Formula	System	Method	Remark	Result
dimerized Si(100) (2×1) fully covered by OH/H pairs, one per dimer, with the OH groups in line along one side of the row	O atom (bonded to 2 Si of the surface) of reacted RuO4 (split into O2Ru (on Si) and 2 × O (on Si)), coverage 0.85 per nm²	r2SCAN on r2SCAN+rVV10 geometries	other products may be lower	ground-state partial charge on O from Bader analysis -1.64 e; Bader charge of O with the core hole (hole charge included) -0.98 e; increase in the adsorbate's Bader electron population with the core hole (an overestimate of the charge transfer) 0.38
amorphous oxide with a metal composition of In:Ga:Zn = 2:1:2	O atom (of a hydroxyl; neighbours In at 2.12 Å (which has 6 O), In at 2.20 Å (5 O), Zn at 2.27 Å (5 O); H at 0.987 Å; 0.99 Å from the defect) at interstitial H (charge -1; as a hydroxyl; nearest metals Zn at 2.6 Å, In at 2.7 Å, In at 2.7 Å, In at 2.8 Å and Zn at 3.0 Å)	LAK ΔSCF on r2SCAN geometries	a learned potential made the glass; metals trap two of the electrons, and in HSE06 such forms are almost never as stable as charge +1; includes a lasting rearrangement of the glass; without the cell's charged background, about 0.2 eV higher per unit of positive charge	ΔEB(O 1s) with respect to the pristine-film O average 0.65 eV
second activated complex formed when an aqueous NH2O⁻ ion cleaves the germanium–silicon bond of the SiGe model compound Ge(SiH3)(OH)2-SiH3	3 further explicit waters, etchant at 1 mol/L, associative path; at this point: Ge-Si breaks	ωB97M-V/SMD//B3LYP-D4	-	Wiberg bond order between the central Ge and the leaving Si 0.10; IAO atomic charge at the Ge centre 1.25 e; leaving-silicon IAO charge -0.29 e
bare NiAl (110) substrate	Cl atom (bonded to B) of intact adsorbed BCl3, coverage 1.08 per nm²	r2SCAN ΔSCF on r2SCAN+rVV10 geometries	not checked against measurements	Cl 2p3/2 binding energy shift relative to Cl bonded to B in gas-phase BCl3 (work function of the adsorbate-free surface added) -3.26 eV; Cl 2p3/2 CLS in the initial-state approximation, relative to Cl bonded to B in gas-phase BCl3, after addition of the adsorbate-free slab's work function -0.79 eV; Cl 2p3/2 final-state shift (screening part only) vs. B-bonded Cl in BCl3(g), after adding the adsorbate-free surface work function -2.47 eV